Computed values

Task: estimate the r2SCAN result for a (10-11) slab of hexagonal La7 Pd3 [#186] (terminated by LaPd2 over 4 La and, on the other side, terminated by Pd over 3 La and 2 La).
Answer: average surface formation energy 0.90 J/m² and directionally averaged mean tensile surface stress f 0.6 N/m

Task: estimate the r2SCAN result for the (10-11) surface of TiP [P63/mmc] (ending in Ti over P and, on the other side, ending in P over Ti and P).
Answer: average surface formation energy 1.61 J/m² and directionally averaged mean tensile surface stress f 0.7 N/m